Within PBEsol, ErCsSe4 [P4/nbm] (ε_[001] = +1.6%, uniaxial) (remark: not the ground state) is found to have a ⟨ε⊥⟩ of -0.269 %. 21R-carborundum (ε_[1-100] = +4.5%, uniaxial) was studied in PBEsol, where its ⟨ε⊥⟩ equals -0.609 %. Within rev-vdW-DF2, ordered W0.5Mo0.5Te2 [P-3m1] (ε_[0001] = -1%, uniaxial) is found to have a ⟨ε⊥⟩ of 0.082 %. Ba2TiTaO6 [P4/mmm] (+1.6% uniaxial strain along [001]) was studied in r2SCAN, where its ⟨ε⊥⟩ equals -0.348 %. Within r²SCAN+D3(BJ), Sn3S2Se4 [P3m1] (-0.75% uniaxial strain along [1-100]) is found to have a ⟨ε⊥⟩ of 0.207 %. Within PBEsol, MoHfLi2O6 [R3] (ε_[0001] = -1%, uniaxial) is found to have a ⟨ε⊥⟩ of 0.300 %. Within PBEsol, CuGaInO4 [R3m] (ε_[0001] = +1%, uniaxial) is found to have a ⟨ε⊥⟩ of -0.388 %. wurtzite zinc monosulfide [P6_3mc] (ε_[0001] = +0.5%, uniaxial) was studied in PBE, where its ⟨ε⊥⟩ equals -0.116 %. Within PBEsol, ordered In0.5Al0.5P [P-4m2] (ε_[001] = +1.6%, uniaxial) is found to have a ⟨ε⊥⟩ of -0.545 %. Within rev-vdW-DF2, PbBeSTe [R3m] (ε_[11-20] = +1.2%, uniaxial) is found to have a ⟨ε⊥⟩ of -0.564 %. NiPd5Te6 [P-3m1] (ε_[0001] = -1.5%, uniaxial) was studied in PBE, where its ⟨ε⊥⟩ equals 0.483 %. Sn2GePb5 [P3m1] (ε_[0001] = -0.75%, uniaxial) was studied in PBEsol, where its ⟨ε⊥⟩ equals 0.214 %. Co3NiSiPb [P3m1] (ε_[0001] = -1%, uniaxial) was studied in PBEsol, where its ⟨ε⊥⟩ equals 0.249 %. SrHfZn2 [P4/mmm] (-1% uniaxial strain along [001]) was studied in PBE, where its ⟨ε⊥⟩ equals 0.376 %. PdCoOS [R3m] (-2.4% uniaxial strain along [0001]) was studied in PBEsol, where its ⟨ε⊥⟩ equals 1.068 %. HfZrN2 [P-6m2] (+0.8% uniaxial strain along [1-100]) was studied in PBEsol, where its ⟨ε⊥⟩ equals -0.172 %. Al2NP [P3m1] (ε_[1-100] = -1.2%, uniaxial) was studied in PBE, where its ⟨ε⊥⟩ equals 0.294 %. Within PBEsol, B2NP [R3m] (ε_[0001] = +0.8%, uniaxial) is found to have a ⟨ε⊥⟩ of -0.123 %. Al5CuAg4 [P-6m2] (ε_[0001] = -2.25%, uniaxial) was studied in PBEsol, where its ⟨ε⊥⟩ equals 0.702 %. ordered LiTa0.5Nb0.5O3 [R3] (ε_[1-100] = +1.6%, uniaxial) was studied in PBEsol, where its ⟨ε⊥⟩ equals -0.329 %. Within PBEsol, ordered Ta0.5Nb0.5N [P3m1] (ε_[11-20] = +1%, uniaxial) is found to have a ⟨ε⊥⟩ of -0.241 %. Within PBEsol, ordered In0.5Ga0.5N [P3m1] (ε_[0001] = -1.2%, uniaxial) is found to have a ⟨ε⊥⟩ of 0.323 %. Within PBE+D3(BJ), LaOBiS2 [P4/nmm] (-0.75% uniaxial strain along [110]) is found to have a ⟨ε⊥⟩ of 0.195 %. Within PBE, TaNbCN [P-6] (-2% uniaxial strain along [0001]) is found to have a ⟨ε⊥⟩ of 0.473 %. Within LDA, GaIn2ScO6 [R3] (ε_[11-20] = -2.4%, uniaxial) is found to have a ⟨ε⊥⟩ of 0.902 %. Hf5CN4 [I4/mmm] (ε_[110] = -4.5%, uniaxial) was studied in PBE, where its ⟨ε⊥⟩ equals 0.761 %. Within PBEsol, Y2PCl3 [P4/mmm] (+2% uniaxial strain along [110]) is found to have a ⟨ε⊥⟩ of -0.446 %. wurtzite GaAs [P63mc] (-0.75% uniaxial strain along [0001]) was studied in PBEsol, where its ⟨ε⊥⟩ equals 0.137 %. ordered W0.75Mo0.25S0.5Se1.5 [P3m1] (ε_[1-100] = -1%, uniaxial) was studied in PBE+D3(BJ), where its ⟨ε⊥⟩ equals 0.172 %. Within r2SCAN, Pd4Y3 [R-3] (ε_[0001] = +1.5%, uniaxial) is found to have a ⟨ε⊥⟩ of -0.529 %. PdK2C2 [P-3m1] (ε_[0001] = +1.2%, uniaxial) was studied in PBE, where its ⟨ε⊥⟩ equals -0.246 %. AlSn [P-6m2] (-3% uniaxial strain along [0001]) was studied in PBE, where its ⟨ε⊥⟩ equals 0.903 %.